Computed values

When CdCuGa4O8 (F-43m) is calculated with MACE-MPA-0 (machine-learned potential), the bulk modulus B is 146 GPa.
We ran MACE-MPA-0 (machine-learned potential) on CdFe4P4S (I4/mmm, tetragonal) and found that its bulk modulus B is 48 GPa.
When Pd is calculated with GGA-PBE, the bulk modulus B is 169 GPa. Experimentally, it has a bulk modulus of 182 GPa (293 K).
We ran SevenNet-0 (machine-learned potential) on Pd2AuAg (Pmm2) and found that its bulk modulus B is 126 GPa.
When WMoTe4 (P-6m2) is calculated with r2SCAN+rVV10, the bulk modulus B is 40 GPa.
When inverse Heusler Mn2CoSi is calculated with GGA-PBE, the bulk modulus B is 216 GPa.
We ran PBE+D3(BJ) on MgSnN2 (magnesium tin nitride) (P3m1, trigonal) and found that its bulk modulus B is 112 GPa.
When SnWS4 (tin tungsten sulfide) (P2/m, monoclinic) is calculated with rev-vdW-DF2, the bulk modulus B is 41 GPa.
When InGaAsSb (P3m1, trigonal) (same cell size and shape as InAlAsSb) is calculated with PET-MAD-S 1.6 (machine-learned potential), the bulk modulus B is 50 GPa.
When YbMnO2 (ytterbium manganese oxide) (R-3m, rhombohedral) is calculated with PET-OMat-S (machine-learned potential) (remark: not the ground state), the bulk modulus B is 110 GPa.
We ran SevenNet-l3i5 (machine-learned potential) on Sc2GeSiO7 (Cm) and found that its bulk modulus B is 147 GPa.
When GeSSe (C2, monoclinic) (ordered C2 structure) is calculated with PET-OMAD-S (machine-learned potential), the bulk modulus B is 17 GPa.